Computed values

## isolated slab with 5 metal-atom layers built from bulk P21/c Hf0.5Zr0.5O2 in the (-111) orientation, alternating Hf/Zr planes, under +1.5% in-plane biaxial strain, no adsorbates
r²SCAN+rVV10 results
remark: not checked against measurements
xx component of the bulk stress tensor at equal strain (x along the 6.83 Å in-plane cell vector, positive for tension): 5.32 GPa
σ_22 for bulk material strained to match the film (axis 2 in-plane and perpendicular to the 6.83 Å cell edge, tension positive): 6.40 GPa
magnitude of σ_xy in the identically strained bulk (x along the 6.83 Å cell edge, y in-plane): 0.75 GPa
surface stress along the 6.83 Å cell edge (tensile positive): 4.04 N/m
in-plane surface stress normal to the 6.83 Å lattice vector (positive = tensile): 2.33 N/m
unsigned shear surface stress along the cell's 6.83 Å side: 0.05 N/m

## amorphous In-Ga-Zn-O (In:Ga:Zn = 10:1:1), O atom (neighbours In at 2.11 Å (which has 5 O), In at 2.23 Å (6 O), In at 2.25 Å (5 O), In at 2.42 Å (5 O); 2.62 Å from the defect) at an O vacancy (charge 0; the missing O was bonded to 3 In; nearest metals In at 1.8 Å, In at 1.8 Å, In at 3.0 Å, In at 3.2 Å and In at 3.5 Å)
r²SCAN ΔSCF results
remark: not checked against measurements; a learned potential made the glass
O 1s XPS binding energy shift vs. the mean over O atoms in the defect-free film: -0.17 eV

## wurtzite aluminium nitride (P63mc, #186), titanium atom occupying an aluminum lattice site, neutral charge state, 1 unpaired electron, defect concentration 1 × 10²⁰ cm⁻³
PBEsol (partly with r²SCAN force constants) + T-matrix and Boltzmann transport results
remark: the same calculation in r2SCAN missed its lab check; leaves out scattering by the defect's spin or reorientation; the force constants are rough; sensitive to a small gap between the defect's levels
mean phonon-defect scattering rate τ⁻¹ at a frequency of 2 THz: 1.4 ns⁻¹
mean phonon-defect scattering rate τ⁻¹ at a frequency of 3 THz: 38 ns⁻¹
mean phonon-defect scattering rate τ⁻¹ at a frequency of 4 THz: 100 ns⁻¹
mean phonon-defect scattering rate τ⁻¹ at a frequency of 6 THz: 100 ns⁻¹
mean phonon-defect scattering rate τ⁻¹ at a frequency of 8 THz: 77 ns⁻¹
mean phonon-defect scattering rate τ⁻¹ at a frequency of 12 THz: 63 ns⁻¹

## amorphous InGaZnO4 generated with a cooling rate of 270 K/ps, In atom (bonded to 5 O at 2.04 to 2.26 Å), quenched, defect-free, sample ID 4
DFT (r2SCAN) results
remark: such values missed their lab check, which had only other elements; a learned potential made the glass
QCC C_Q for In-115: -199 MHz
EFG tensor asymmetry: 0.32

## gas-phase dissociation SiF3(SH)⁻ (in loosely held pieces) → SiF3 + SH⁻
ωB97M-V//ωB97X-D3(BJ) results
remark: not checked against measurements
E_diss at 0 K: 1.94 eV

## Ru(CH2CCH2) adsorbed on Ru(0001)
optB88-vdW//rev-vdW-DF2 results
remark: the same calculation in rev-vdW-DF2 missed its lab check
formation energy, ΔE_form, using solid Ru, CH4 gas and H2 gas as references: 3.58 eV

## Ru/1H-MoTe2 free-standing monolayer with one Te2 double vacancy, both Te atoms of a column removed (one Ru atom)
RPBE on r²SCAN+rVV10 geometries results
remark: not checked against measurements; assumes that the spin changes freely; leaving the opening costs more
E_b for penetration through the sheet, from the landing site: 0.53 eV

## β-Si3N4(0001) with 6.0 Si-H and 6.0 NH per nm², etch step (*N)2(*NH)SiH + HF(g) + H2O(g) → (*N)2(*NH)SiF + H2(g) + H2O(g) (HF replacing H, with H2O as the proton's relay), simulation cell with a 1.50 nm² cross-section parallel to the surface
ωB97M-V//r²SCAN+rVV10 results
remark: r2SCAN+rVV10 missed its lab check on barriers
activation energy from the adsorbed state: 1.80 eV
apparent activation barrier relative to the separated reactants: 0.87 eV
reverse barrier from the adsorbed products: 2.81 eV

## Ta in place of one Si atom in the top plane of the Si-terminated tetragonal MoSi2(112) surface
BEEF-vdW on rescaled rev-vdW-DF2 geometries results
remark: the same calculation in rev-vdW-DF2 missed its lab check on pure metals
substitutional energy of Ta at the Si site (μ_Ta and μ_Si from the pure solids): 1.39 eV
solute segregation energy (zero at the corresponding site 4.4 Å deep, negative where this site is more stable): -0.21 eV

## clean W(100), one impact of a neutral 25 eV He atom, normal impact, aim point at in-plane distances of 1.29 and 1.64 Å from two outermost-layer W atoms, sample at 0 K, depths referenced to the topmost host atom, negative outward
r²SCAN molecular dynamics results
remark: one trajectory, not a mean
projectile nearest-neighbour distance after 0.4 fs: 3.52 Å
projectile nearest-neighbour distance after 2.3 fs: 2.92 Å
projectile nearest-neighbour distance after 4.1 fs: 2.36 Å
projectile nearest-neighbour distance after 6 fs: 1.85 Å
projectile nearest-neighbour distance after 8 fs: 1.46 Å
projectile nearest-neighbour distance after 10.2 fs: 1.39 Å

## Au(111) with 0.9×10¹⁴ cm⁻² F adsorbed on the terrace, etch step *AuF2 + *F → AuF3(g) (the Au is an adatom, and takes F from the terrace), simulation cell with a 1.16 nm² cross-section parallel to the surface
transition-state theory on r²SCAN+rVV10 results
remark: not checked against measurements; the products lie above the transition state
log10[k(25 °C)/s⁻¹] for crossing the barrier: -2.8
log10[k(250 °C)/s⁻¹] for crossing the barrier: 3.7
log10[k(600 °C)/s⁻¹] for crossing the barrier: 7.1

## rhombohedral InGaZnO4 (R3m) with Nb substituting for 11.1% of the Ga (1.4×10²¹ dopants per cm³), crystalline, Ga and Zn in distinct layers, ordered neutral dopants, lattice constants fixed at pristine r2SCAN values, dopant site symmetry m, SOC neglected
DFT (r2SCAN) results
remark: not checked against measurements; another form is close in energy, and other methods may prefer it
mean energy of the lowest majority-spin Nb d level in the conduction band (above the valence band edge): 2.79 eV
bottom of the lowest majority-spin Nb d level in the conduction band (above the valence band edge): 2.73 eV
top of the lowest majority-spin Nb d level in the conduction band (above the valence band edge): 2.82 eV
fractional occupation of the lowest-energy majority-spin Nb d level in the CB: 100 %
share on Nb of the lowest majority-spin Nb d level in the conduction band: 69 %

## Si0.5Ge0.5(100)-(2×1):H (1 H per dimer atom), reaction Si-H* + SiMe3(NMe2) → Si-SiMe3* + HNMe2 (SiMe3(NMe2) = (dimethylamino)trimethylsilane), cell footprint 1.22 nm²
rev-vdW-DF2//r²SCAN+rVV10 results
remark: not checked against measurements; one random arrangement of the alloy
reaction energy before product desorption, relative to the separated reactants: -0.24 eV
reaction energy from the separated reactants to the separated products: 0.04 eV
desorption energy of the gaseous by-product: 0.29 eV

## hydroxylated α-quartz SiO2(0001) (9.7 geminal silanols/nm²), ordered monolayer of the aminosilane C10H17NSi (O-H* + R-SiMe2(NMe2) → O-SiMe2R* + HNMe2, R = phenyl), coverage 2.44 molecules nm⁻², 2 per surface cell
rev-vdW-DF2 results
remark: this kind of calculation missed its lab check
film thickness from the topmost atom of the uncoated substrate to the topmost atom of the monolayer, ignoring hydrogen: 5.2 Å

## reaction RuBr2(CO)(g) + e⁻ → RuBr2⁻(g) + CO⁺(g) + e⁻
ωB97M-V//ωB97X-D3(BJ) results
remark: not checked against measurements
thermochemical threshold at 0 K: 12.53 eV

## H-terminated Si(111) (one H per surface Si atom), etch step (*Si)GeH(OH)2 + HF(g) + H2O(g) → *SiH + GeHF(OH)2(g) + H2O(g) (HF breaking the last Ge-Si back bond, with H2O as the proton's relay), computational cell spanning 1.15 nm² in the surface plane
transition-state theory on HSE06-D3(BJ)//r²SCAN+rVV10 with a ωB97M-V cluster correction results
remark: r2SCAN+rVV10 missed its lab check on barriers
common logarithm of the rate coefficient in s⁻¹ for crossing the barrier from the adsorbed state at 25 °C: -20.8
common logarithm of the rate coefficient in s⁻¹ for crossing the barrier from the adsorbed state at 250 °C: -6.3
common logarithm of the rate coefficient in s⁻¹ for crossing the barrier from the adsorbed state at 600 °C: 1.3

## gaseous TaCl4(NH2)⁺, doublet, cation of: amidotetrachlorotantalum
ωB97X-D3(BJ) results
net Hirshfeld charge on the Ta atom: 0.69 e
net charge on each Cl atom from Hirshfeld population analysis: 0.00 e
net Hirshfeld charge on the amido (NH2) group: 0.30 e
Hirshfeld ρ_s(Ta): 0.01
minimum Hirshfeld spin population on any Cl atom: 0.01
highest Cl Hirshfeld spin population: 0.07

## dissociation of GeCl3Br⁻ into GeCl2Br and Cl⁻ in the gas phase
ωB97M-V//ωB97X-D3(BJ) results
remark: not checked against measurements
E_diss at 0 K: 2.21 eV

## the gas-phase dissociative electron attachment e⁻ + TaO(OH)3 → Ta(OH)3⁻ + O
CCSD(T)//ωB97X-D3(BJ) results
remark: not checked against measurements
thermochemical threshold at 0 K: 8.02 eV

## amorphous WO3 with 4.1 OH per nm² (a model of tungsten's native oxide), reaction O-H* + Hf(NMe2)4 → O-Hf(NMe2)3* + HNMe2 (Hf(NMe2)4 = tetrakis(dimethylamido)hafnium) at a full inhibitor layer of bis(dimethylamino)dimethylsilane (bound by SiMe2(NMe2)2 + 2 H* → SiC4H13N* + C2H7N; 2.0 per nm²), less one molecule per cell,, 1.46 nm² cell, gas at 10 Pa
transition-state theory on rev-vdW-DF2//r²SCAN+rVV10 results
remark: not checked against measurements; from a constrained structure, not a true saddle; one patch of a glass that a learned potential made; the true top may be higher; with estimated vibrations
common logarithm of the forward reaction rate coefficient (per second, from the adsorbed state) at 250 °C: -0.9

## 2H-WSe2 (P63/mmc) containing 2.0×10²¹ cm⁻³ substitutional P_Se defects (6.25% of Se sites), bulk layered structure, periodically repeated neutral impurities, r2SCAN+rVV10 lattice of the pure host, spin-orbit coupling not included
TASK on r²SCAN+rVV10 geometries results
remark: not checked against measurements
dopant-induced energy shift of the lowest-lying state split from the valence-band edge: -0.623 eV
spectral weight in the lowest-energy level arising from valence band edge splitting: 22 %
shift of the second-lowest VBM sublevel (doped − undoped): 0.382 eV
spectral weight (SW) of the second lowest of the levels split from the top of the valence band: 76 %

## elemental rhodium (Fm-3m, #225), free-standing 1.76 nm thick (111) film, number of atomic layers N = 8
PBEsol on rescaled r²SCAN geometries results
remark: the relaxation wasn't fully converged; functionals differ widely on its moments
max. site magnetic moment: 0.00 μ_B

## electron-impact cracking of FeCl(CO)4 gas to Fe(CO)4⁺ + Cl + 2e⁻
PBE0-D3(BJ)//ωB97X-D3(BJ) results
remark: not checked against measurements; a ground state's spin is unsure
thermochemical threshold at 0 K: 10.36 eV

## vacancy-compensated Gd-doped Pca2₁ Hf0.5Zr0.5O2, Gd on 6.25% of cation sites and vacancies on 1.56% of O sites, (111) layer, 0% biaxial strain, one quasi-random Hf15Zr15Gd2O63 structure, lowest polarization-inversion path found with no constraint on the path, 32 formula units
HSE06 on r²SCAN+rVV10 geometries results
remark: not checked against measurements
ferroelectric switching barrier: 38.1 meV per formula unit

## SiO2 layer on Si0.75Ge0.25(110) strained to match silicon in-plane, Si dangling bond (backed by three Si, a centre of the Pb family) near the interface, 0.9 Å into the Si0.75Ge0.25 from interface 1, total charge 0, reaction: Si• + H2 → Si-H + H
hybrid DFT (HSE06) results
remark: one path at one site in one model; the released atom ends up bonded, not free; the reactants have a lower arrangement; this method missed its lab check
E_a (forward): 0.89 eV

## decomposition of adsorbed CHCC to adsorbed CHC and adsorbed atomic carbon on the Ir(211) surface
harmonic transition-state theory on optB88-vdW//rev-vdW-DF2 results
remark: the same calculation in rev-vdW-DF2 missed its lab check on barriers
200 °C forward rate constant, log10(k/s⁻¹): 0.9
300 °C forward rate constant, log10(k/s⁻¹): 3.0
400 °C forward rate constant, log10(k/s⁻¹): 4.4
log10 of the reverse rate constant in s⁻¹ at 300 °C, per site at unit coverages: -2.5

## (Zn, Ti)-codoped w-GaN with Zn on 8.33% and Ti on 8.33% of cation sites, zero pressure, one Ga40Zn4Ti4N48 SQS
DFT-PBEsol results
remark: not checked against measurements
low-frequency dielectric constant for E ⊥ c, clamped cell: 11.10
static relative permittivity ε_r along c at constant strain: 13.12

## AbbA BccB stacking configuration of a parallel InSe bilayer, out-of-plane pressure of 4 GPa, stacking labeled bottom to top, anions in uppercase
r²SCAN+rVV10 results
remark: not checked against measurements
valence band maximum with respect to the top-side vacuum level, at 0.19 of the Γ→K distance: -5.711 eV
contribution of layer 1 from the bottom to the valence band maximum: 51 %
contribution of layer 2 from the bottom to the valence band maximum: 49 %
conduction band minimum at Γ relative to the top vacuum level: -4.393 eV
CBM weight on layer 1 from the bottom: 46 %
CBM weight on layer 2 from the bottom: 54 %

## amorphous In-Ga-Zn oxide (In:Ga:Zn = 3:1:2), Zn atom (bonded to 5 O at 1.88 to 2.45 Å), defect-free, quenched sample 4
DFT (r2SCAN) results
remark: such values missed their lab check; a learned potential made the glass
⁶⁷Zn quadrupole coupling C_Q (eQV_zz/h): -22.5 MHz
EFG tensor asymmetry: 0.35

## adlayer of cod on Si-terminated PtSi(011) (axes b < a < c), 1.58 nm² cell, cod: 1,5-cyclooctadiene
rev-vdW-DF2 results
remark: lies above a mixture of thinner and denser layers in rev-vdW-DF2
WF at 1.3 per nm²: 4.42 eV
average net Bader charge on each adsorbate at 1.3 nm^-2: -1.10 e

## N2* dissociation into 2 N* on the Al/Rh-terminated RhAl(110) surface
harmonic transition-state theory on optB88-vdW//rev-vdW-DF2 results
remark: the same calculation in rev-vdW-DF2 missed its lab check on barriers; a much lower path may exist
200 °C forward rate constant, log10(k/s⁻¹): -20.3
300 °C forward rate constant, log10(k/s⁻¹): -14.8
400 °C forward rate constant, log10(k/s⁻¹): -10.8
log10 of the reverse rate constant in s⁻¹ at 300 °C, per site at unit coverages: -9.7
log10 of the reaction probability per gas-surface collision at 300 °C: -25.8

## gaseous GaH(NMe2)⁻, singlet, anion of: (dimethylamido)hydridogallium
ωB97X-D3(BJ) results
central atom–ligand distance d(Ga–H): 1.718 Å
internuclear separation R(Ga–N): 1.944 Å
θ_H-Ga-N: 94 degrees